AgRu3Ti8 [P4/mmm, tetragonal] was studied in DFT-LDA, where its density of electronic states g(E) within roughly 0.4 eV on either side of the Fermi level equals 0.935 states/eV per atom.
C4H9NO4Se [Pc] (at 1.5 GPa) was studied in r²SCAN+D3(BJ)-ATM, where its calculated band-gap energy equals 4.12 eV.
ordered Sr0.5Ca0.5Ti2O5 [P1, triclinic] (-1% (100) biaxial strain) was studied in HSE06 hybrid DFT, where its maximum distance from Ti to its first-shell neighbors equals 2.012 Å and its ε_zz (z normal to the (100) plane) equals 0.646 %.
Within PBEsol+DMFT, Fe2Li6CuAg [Cm] is found to have a calculated band-gap energy of 0.00 eV.
Within HSE06 hybrid DFT, Ba2MnO6W [Fm-3m, cubic] (10 GPa) is found to have a calculated band-gap energy of 1.91 eV.
Hf2ZrCr3N6 [P-62m] was studied in GGA-PBEsol, where its formation enthalpy equals -0.97 eV per atom.
AlMnRuTi [F-43m, cubic] (spin arrangement: tetrahedral) was studied in BLYP, where its magnetic moment equals 0.00 Bohr magnetons per atom.
Sc4Ru [R-3m] was studied in SevenNet-0 (machine-learned potential), where its bulk modulus B_0 equals 69 GPa.
Within r²SCAN+SOC, Ag4Sb [C2/m, monoclinic] is found to have a mean atomic volume of 19.0 Å3/atom.
HfO2 [P4_2/nmc, tetragonal] (under uniaxial strain of +0.8% in the [110] direction) was studied in AK13 (remark: doubtful), where its m_h* (harmonic average over directions) equals 1.770 m₀.
Within rev-vdW-DF2, Hf3S5Te [P31m, trigonal] is found to have a m_h* (harmonic average over directions) of 0.359 m₀, a Voigt–Reuss–Hill shear modulus of 23.18 GPa, an isotropic Young's modulus in the Voigt–Reuss–Hill (VRH) scheme of 56.12 GPa, an elastic constant C11 of 124.4 GPa and an elastic constant C12 of 23.11 GPa.
Within HSEsol, HgNiPt4 [P4/mmm, tetragonal] is found to have a calculated band-gap energy of 0.00 eV.